DFT results

Heusler Ru2TiGa (Fm-3m) was studied in r²SCAN, where its median phonon energy weighted by contribution to the resistivity at 77 K equals 18 meV.
Sc5GeS4 (#87) was studied in r²SCAN, where its median phonon energy weighted by contribution to the resistivity at 77 K equals 20 meV.
Heusler Ni2ZnGe was studied in r²SCAN, where its median phonon energy weighted by contribution to the resistivity at 77 K equals 8.7 meV.
Sc8Te (#189) was studied in PBEsol + spin-orbit coupling, where its median phonon energy weighted by contribution to the resistivity at 77 K equals 13 meV.
Within PBEsol + spin-orbit coupling, C15 LaPt2 is found to have a median phonon energy weighted by contribution to the resistivity at 77 K of 9.3 meV.
Within r²SCAN, NbV2C2 (R-3m) is found to have a median phonon energy weighted by contribution to the resistivity at 77 K of 26 meV.
Within r²SCAN, LuB2C2 (#127) is found to have a median phonon energy weighted by contribution to the resistivity at 77 K of 13 meV.
Within r²SCAN, LaPdGa (#62) is found to have a median phonon energy weighted by contribution to the resistivity at 77 K of 8.1 meV.
Within PBEsol + spin-orbit coupling, CaLaPt2 (#38) is found to have a median phonon energy weighted by contribution to the resistivity at 77 K of 8.9 meV.
Within r²SCAN, L12 ZrPt3 (Pm-3m) is found to have a median phonon energy weighted by contribution to the resistivity at 77 K of 13 meV.
LaMgPt4 (#216) was studied in r²SCAN, where its median phonon energy weighted by contribution to the resistivity at 77 K equals 5.6 meV.
ScNiCu (#63) was studied in r²SCAN, where its median phonon energy weighted by contribution to the resistivity at 77 K equals 14 meV.